1. MgSn₂O₃ (space group P3m1): PBE average volume per atom 17.7 Å³/atom